We ran DFT-HSE06 on HfTiO4 [Pc] and found that its calculated largest eigenvalue gap in the neighborhood of the Fermi level is 4.829 eV and its calculated energy gap between occupied and unoccupied states is 4.829 eV. In experiments on HfTiO4 (orthorhombic, Pbcn), the optical gap is 3.42 eV (nanostructure, nanocrystalline sputtered film, allowed indirect transition, optical transmission).
When the neutral Te vacancy (site 4 of 7) in Mo3STe7W [No. 6] (48 atoms per supercell) is calculated with optB88-vdW, the DOS within ~0.4 eV of EF is 0.367 states/eV per atom.
We ran PBE+D3(BJ) on I substituting for S in Cd2SSe [P-4m2] (under +3% of biaxial strain in the (001) plane, 1 in 8) and found that its calculated largest eigenvalue gap in the neighborhood of the Fermi level is 0.738 eV and its calculated energy gap between occupied and unoccupied states is 0.000 eV.
We ran PET-MAD-S 1.6 (machine-learned potential) on Zr2Mo3WN6 [Cm] and found that its Voigt–Reuss–Hill shear modulus is 142.1 GPa, its polycrystalline Young's modulus (Hill) is 360.8 GPa, its Γ-point frequency of the computational cell's topmost phonon branch is 548.5 cm⁻¹, its mixing energy relative to ZrMo2N3 and ZrW2N3 in the Cmc21 structure is -2.048 meV per atom, its νH is 0.269 and its speed of sound (longitudinal, polycrystalline) is 6.918 km s⁻¹.
We ran DFT-r2SCAN on N substituting for O (site 1 of 4) in WRe2O9 [P4/mmm] (5.56% N) and found that its lattice parameter along the a axis is 3.781 angstrom, its c-axis length is 11.41 angstrom, its average of the 2 shortest interatomic distances from the doping site is 1.868 angstrom and its relative change in mean atomic volume is 0.757 %.
When the neutral Co vacancy in CoNiSi4 [No. 70] (24-atom host supercell, chemical potentials taken from the elemental phases) is calculated with DFT-r2SCAN (remark: doubtful: it includes the strain energy of another functional's geometry), the formation energy E_f is 3.25 eV.
We ran SCAN on Te on the P site in Cu2HfP2 [No. 164] (substituted fraction x = 1/12) (remark: doubtful: it includes the strain energy of another functional's geometry) and found that its substitutional energy is 1.47 eV.
When a 2D slab of SeTeW [No. 6] (2 monolayers) is calculated with r2SCAN+D3(BJ), the cleaving energy is 0.45 J/m2.
When AgCl4Li3 [No. 221] is calculated with DFT-PBEsol, the Γ-point frequency of the computational cell's topmost phonon branch is 232.1 cm⁻¹ and the mixing energy relative to LiCl and AgCl in the Fm-3m structure is 27.05 meV per atom.
We ran DFT-PBE on the neutral W vacancy in ditungsten boride [No. 140] (24-atom supercell at -2% (001) epitaxial strain) and found that its DOS within ~0.4 eV of EF is 0.472 states/eV per atom.
We ran B3LYP on an orthorhombic lanthanum scandate(100) slab (8.6 Å thin film) and found that its IP is 6.75 eV.
We ran DFT-PBE on the neutral Ni vacancy (next to 3 Fe, 3 Ni and 6 Pt) in FeNiPt [No. 8] (36 atoms per supercell) and found that its DOS within ~0.4 eV of EF is 0.991 states/eV per atom, its spin polarisation in the vicinity of the Fermi level is -49.69 %, its net spin magnetization integrated over the cell is 46.48 Bohr magnetons and its maximum spin magnetic moment on a single atom is 2.973 Bohr magnetons.
When B on the C site in CNNbZr [No. 160] (with 25% boron) is calculated with DFT-PBE, the DOS within ~0.4 eV of EF is 0.337 states/eV per atom.
We ran DFT-PBEsol on GeN4SnZn2 [No. 7] and found that its mh* (harmonic average over directions) is 0.321 m_0.
When AlGaIn2O6 [No. 146] is calculated with RPBE+D3 (remark: doubtful), the mh* (harmonic average over directions) is 2.000 m_0.
We ran r2SCAN+rVV10 on the (11-20) surface of NiAgIn3 [P3m1] (9.3 Å film) and found that its work function is 4.39 eV.
When the (010) surface of Ge2BiSbTe5 [Cm] (12.3 Å film) is calculated with HSE06@PBE (remark: doubtful: differences from other cells or methods may come from unequal k-meshes, smearings or other settings), the calculated smallest valence-to-conduction band gap at the same k-point is 1.207 eV.
When the (11-20) surface of NaCrS2 [P-3m1] (7.0 Å film) is calculated with HSE03, the maximum spin magnetic moment on a single atom is 3.132 Bohr magnetons.
We ran WC on a cuprite-type silver oxide(111) slab (5.4 Å thin film) and found that its conduction band minimum below the vacuum level is 4.62 eV.
When CGeSi2 [No. 156] is calculated with BLYP, the DOS within ~0.4 eV of EF is 0.165 states/eV per atom.
We ran PBE+D3 on Al on the Cd site (site 1 of 3) in Cd3HgSe4 [No. 156] (substituted fraction x = 1/12) (remark: doubtful: it includes the strain energy of another functional's geometry) and found that its substitutional energy is 0.02 eV.
When Ti substituting for Nb in AlNbO4 [Cmmm] (under +2% of biaxial strain in the (001) plane ({001} on the underlying tetragonal axes), 1 in 4) is calculated with DFT (LDA) (remark: doubtful: it includes the strain energy of another functional's geometry), the substitutional energy is 0.65 eV.
When the neutral Se vacancy (next to 1 Hf and 2 Sn) in HfSe6Sn2 [No. 12] (27-atom host supercell, chemical potentials taken from the elemental phases) is calculated with PBE+D3(BJ), the formation energy E_f is 1.60 eV.
When a 2D slab of Ga6SSeTe4 is calculated with revPBE (remark: doubtful), the IP is 5.13 eV.